DFT results

## reaction RuCp2* → Ru(cyclo[CCHCHCHCH])(Cp)* + H* on Ru(0001) precovered with 7.5 H per nm², 1.59 nm² cell
RPBE//rev-vdW-DF2 results
remark: any barrier to entering the layer is left out
energy of the transition state relative to the gas-phase reactant: 0.81 eV

## Sc–Ti pair (neutral atoms, isolated), lowest electronic state found, spin-unrestricted
scalar-relativistic r2SCAN results
net number of unpaired spins (0.5 Å apart): 1
net number of unpaired spins (0.6 Å apart): 1
net number of unpaired spins (0.7 Å apart): 1
net number of unpaired spins (0.8 Å apart): 1
net number of unpaired spins (0.9 Å apart): 1
net number of unpaired spins (1 Å apart): 3

## the gas-phase reaction Mg(CF3)Cl → MgCl + CF3
a collision-limit estimate on CCSD(T)//PBE0-D3(BJ) results
remark: not checked against measurements
log10 of an upper bound on the high-pressure rate constant in s⁻¹ (200 °C): -11.9
log10 of an upper bound on the high-pressure rate constant in s⁻¹ (300 °C): -6.8
log10 of an upper bound on the high-pressure rate constant in s⁻¹ (400 °C): -3.1

## all-amorphous Al$_{2}$O$_{3}$-on-InGaZn$_{4}$O$_{7}$ stack, model's 4 Ga atoms bonded to five O in the amorphous InGaZn4O7 in a stack
PBEsol on HSE06 geometries results
remark: atoms' shifts narrowly missed their lab check; one small model of the interface
mean initial-state Ga 2p binding-energy shift (relative to the mean line inside the amorphous InGaZn4O7): 0.00 eV
lowest initial-state Ga 2p binding-energy shift (relative to the mean line inside the amorphous InGaZn4O7): -0.31 eV
highest initial-state Ga 2p binding-energy shift (relative to the mean line inside the amorphous InGaZn4O7): 0.38 eV

## gas-phase reaction SnMe3(NCO) → SnMe3 + NCO
PBE0-D3(BJ) results
remark: not checked against measurements
bond dissociation enthalpy at 298 K: 400.9 kJ/mol
reaction entropy at 298 K and 1 bar: 149 J/(mol K)

## Ga-Zn-O in the amorphous phase (Ga:Zn at. ratio 5:1), Ga atom (bonded to 4 O; 3.32 Å from the defect) at interstitial H (charge +1; as a hydroxyl; nearest metals Ga at 2.4 Å, Zn at 2.4 Å, Ga at 2.6 Å, Ga at 3.1 Å and Ga at 3.2 Å)
r²SCAN results
remark: such values missed their lab check; a learned potential made the glass
quadrupole coupling C_Q of ⁷¹Ga: -17.6 MHz
field-gradient asymmetry η: 0.10

## C$_{2}$H$_{2}$ on Si-terminated Mo$_{3}$Si(110)
rev-vdW-DF2 results
zero-point energy change on adsorption: 0.08 eV
net Bader charge on the adsorbate: -1.30 e
work function change on adsorption (one adsorbate per 1.35 nm²): -0.16 eV
highest harmonic wavenumber of the adsorbate: 3017 cm-1

## gaseous SeO2, name: selenium dioxide
binary-encounter-Bethe (BEB) theory on Hartree-Fock orbitals with an ωB97M-V threshold results
remark: not checked against measurements
total electron-impact ionization cross section at 100 eV: 5.79 Å²
total electron-impact ionization cross section at 200 eV: 4.89 Å²
total electron-impact ionization cross section at 500 eV: 3.01 Å²
total electron-impact ionization cross section at 1000 eV: 1.86 Å²

## ($\bar{1}$11)-oriented monoclinic HfO$_{2}$ after surface hydroxylation (2.3 × 10¹⁴ terminal and 2.3 × 10¹⁴ bridging OH groups/cm²), surface Hf atom (bonded to 6 O, and to O of the adsorbate; 1.8 Å below the adsorbate-free surface's top heavy atom) beside intact adsorbed iPrOH, coverage 0.76 per nm²
HSE06 ΔSCF on r2SCAN+rVV10 geometries results
remark: its lab check passed, but had no case like this; its calibration, in a metal, may not carry over; less sure for a transition metal in a compound
core-level Hf 4f7/2 binding energy (from the vacuum level of the adsorbate-free surface, calibrated to one measured line): 21.48 eV

## bare TiN(100) slab, reaction MoCl5 → MoCl5* (between the inhibitors) at a full inhibitor layer of aniline (bound by aniline → C6H6N* + ½ H2; 4.5 per nm²), 1.78 nm² cell
r2SCAN+rVV10 results
remark: not checked against measurements; its electronic state is in doubt; the adsorbed precursor is ionized, so this holds only at about one per cell; the top may be a constrained point on the way into the layer
activation barrier (from the adsorbed state): 1.19 eV

## gas-phase electron-impact dissociative ionization CoCl$_{2}$(C$_{2}$H$_{4}$) + e⁻ → Cl⁺ + CoCl(C$_{2}$H$_{4}$) + 2e⁻
ωB97M-V//ωB97X-D3(BJ) results
remark: not checked against measurements
thermochemical threshold energy at 0 K: 16.01 eV

## anatase titanium dioxide in I4$_{1}$/amd, point defect Al$_{Ti}$
DD-RSH-CAM results
remark: the carriers may be the host's own; a charge may not be stable; this method missed its lab check
transition level above valence band (+3/+2): 1.29 eV
transition level below conduction band (+3/+2): 3.37 eV